r2SCAN meta-GGA predicts that lithium metaniobate (R3c) (LiNbO<sub>3</sub>-type, equibiaxial tensile strain in the (11-20) plane, relaxed along the plane normal) has a mean in-plane Cauchy stress at a biaxial strain of 0.8% of 1.94 GPa, a mean in-plane Cauchy stress at a biaxial strain of 2% of 4.62 GPa, a mean in-plane Cauchy stress at a biaxial strain of 4% of 8.28 GPa and a mean in-plane Cauchy stress at a biaxial strain of 6% of 10.8 GPa.
r2SCAN meta-GGA predicts that niobium(III) nitride (Fm-3m) (under equibiaxial tensile strain in the (111) plane, relaxed along the normal) (remark: in r2SCAN the structure is unstable, or nearly so, even before it's strained) has a mean in-plane Cauchy stress at a biaxial strain of 12% of 34.7 GPa, a mean in-plane Cauchy stress at a biaxial strain of 12.9% of 35.1 GPa, a mean in-plane Cauchy stress at a biaxial strain of 14% of 34.6 GPa and a mean in-plane Cauchy stress at a biaxial strain of 16% of 18.3 GPa.
RPBE predicts that boron monoarsenide (F-43m) (under equibiaxial tensile strain in the (110) plane, relaxed along the normal) has a mean in-plane Cauchy stress at a biaxial strain of 0.8% of 2.54 GPa, a mean in-plane Cauchy stress at a biaxial strain of 2% of 6.05 GPa, a mean in-plane Cauchy stress at a biaxial strain of 4% of 11.1 GPa, a mean in-plane Cauchy stress at a biaxial strain of 6% of 15.2 GPa, a mean in-plane Cauchy stress at a biaxial strain of 8% of 18.4 GPa and a mean in-plane Cauchy stress at a biaxial strain of 10% of 20.8 GPa.
RPBE gives Ru (Fm-3m) (in biaxial tension in (100), equal strains in the plane, free along its normal) (remark: past the first instability in r2SCAN) a mean in-plane Cauchy stress at a biaxial strain of 6% of 22.5 GPa, a mean in-plane Cauchy stress at a biaxial strain of 8% of 27.4 GPa, a mean in-plane Cauchy stress at a biaxial strain of 10% of 30.4 GPa, a mean in-plane Cauchy stress at a biaxial strain of 11.4% of 31.2 GPa, a mean in-plane Cauchy stress at a biaxial strain of 12% of 31.2 GPa and a mean in-plane Cauchy stress at a biaxial strain of 12.5% of 30.8 GPa.
r2SCAN meta-GGA predicts that titanium monoaluminide (P4/mmm) (L1_0 structure, (001) plane stretched equally in both in-plane directions, free to relax along its normal) (remark: run without spin, though a magnetic state lies lower at the highest stress) has a mean in-plane Cauchy stress at a biaxial strain of 0.8% of 1.51 GPa, a mean in-plane Cauchy stress at a biaxial strain of 2% of 3.53 GPa, a mean in-plane Cauchy stress at a biaxial strain of 4% of 5.96 GPa and a mean in-plane Cauchy stress at a biaxial strain of 6% of 7.93 GPa.